Computed values

triclinic RbMnF6 in P-1, #2 by r2SCAN+U -> ΔE for F2 release 0.00 eV per molecule, mass loss as F2 in the first decomposition step 7.5 %
triclinic As4O4Cl12 in P-1, #2 by r2SCAN -> formation energy per atom -0.77 eV atom⁻¹
trigonal RbZr2N3 in P-3m1, #164 by r2SCAN -> formation energy per atom -1.50 eV atom⁻¹
monoclinic VWCl5 in C2/m, #12 by r2SCAN+U+rVV10 -> V/N 22.9 Å3/atom
rock-salt scandium bismuthide in Fm-3m, #225 by r2SCAN+rVV10 -> formation energy per atom -0.86 eV atom⁻¹
tetragonal BiO2 (bismuth dioxide) in I4_1/a, #88 by r2SCAN+D4 -> formation energy per atom -1.09 eV atom⁻¹
wurtzite-derived zinc silicon nitride by PBE -> V/N 10.6 Å3/atom
rhombohedral Mg2In3Br11 in R-3m, #166 by r2SCAN -> net magnetic moment μ 0.00 Bohr magnetons per atom
NaAuF2 in P6222 by HSE06 -> calculated smallest direct gap 2.74 eV, density 4.35 g cm⁻³, formation energy with respect to competing phases 148 meV/atom
monoclinic Ba3Ti2Tc2O11 in Pm, #6 by r2SCAN+U -> formation energy per atom -2.85 eV atom⁻¹
monoclinic P2SeS2 in Cm, #8 by HSE06 -> calculated smallest direct gap 2.83 eV
tetragonal Ta7Fe4Si2C7 in I4/mmm, #139 by r2SCAN -> V/N 11.4 Å3/atom
cubic TaReRu2 in Fm-3m, #225 by r2SCAN -> density 15.50 g cm⁻³, E_coh per atom 6.89 eV atom⁻¹, DOS at the Fermi level 1.26 per eV per atom
orthorhombic Li4Sm3Ge4 in Immm, #71 by PBE -> density 5.88 g cm⁻³, formation energy with respect to competing phases -10 meV/atom, DOS at the Fermi level 0.25 per eV per atom
cubic Fe5Co8Al3 in Pm-3m, #221 by r2SCAN -> V/N 11.4 Å3/atom
tetragonal KSrAs in P4/nmm, #129, start: HSE06 by derived from G0W0@HSE06 -> ΔE_g (G₀W₀ − HSE06) 0.61 eV
orthorhombic RbZnScF6 in Pmma, #51 by r2SCAN -> B_0 87 GPa
tetragonal Mn2Ni2Cu in I4mm, #107 by r2SCAN -> modulus of rigidity 75.1 GPa, E 195 GPa
tetragonal SrTeI in P4/nmm, #129 by r2SCAN -> V/N 35.7 Å3/atom
hexagonal BaSrFe2O6 in P6_3mc, #186 by r2SCAN -> density 5.73 g cm⁻³, formation energy with respect to competing phases 46 meV/atom, E_coh per atom 5.25 eV atom⁻¹
rhombohedral UVF6 in R-3, #148 by r2SCAN+U -> net magnetic moment μ 0.62 Bohr magnetons per atom
monoclinic KCoVO4 in Cc, #9 by r2SCAN+U -> site magnetic moment (max.) 2.46 μ_B, J_s 0.00 T, energetic preference for ferromagnetism over the lowest-lying alternative ordering -7 meV per magnetic atom
RbSrBr3 in Pnma by r2SCAN -> density 3.54 g cm⁻³, formation energy with respect to competing phases 9 meV/atom, E_coh per atom 3.57 eV atom⁻¹
cubic GdHfIr2 in Fm-3m, #225 by r2SCAN -> density 15.86 g cm⁻³, formation energy with respect to competing phases 145 meV/atom, E_coh per atom 6.93 eV atom⁻¹, DOS at the Fermi level 0.67 per eV per atom
tetragonal BaMgPb in P4/nmm, #129 by HSE06 with spin-orbit coupling -> calculated energy band gap 0.00 eV
monoclinic TlTiNbO5 in P2_1/m, #11 by r2SCAN+rVV10 -> V/N 14.8 Å3/atom
Li2Ga2O(BO3)2 in C2/c by HSE06 -> calculated smallest direct gap 5.95 eV, density 3.04 g cm⁻³, formation energy with respect to competing phases 11 meV/atom
cubic Na2CdTe in Fm-3m, #225 by r2SCAN+rVV10 -> density 4.37 g cm⁻³, formation energy with respect to competing phases 249 meV/atom, E_coh per atom 2.10 eV atom⁻¹
cubic Tl2WO4 (thallium tungstate) in Fd-3m, #227 by r2SCANh -> net magnetic moment μ 0.00 Bohr magnetons per atom
tetragonal CaBe5N4 in I-4, #82 by PBE -> formation energy per atom -0.97 eV atom⁻¹
cubic MnFe3B in Pm-3m, #221 by r2SCAN -> net magnetic moment μ 2.31 Bohr magnetons per atom
trigonal MgZn2N2 in P-3m1, #164 by DD-RSH-CAM with spin-orbit coupling -> calculated DD-RSH-CAM minimum direct gap minus fundamental gap 0.00 eV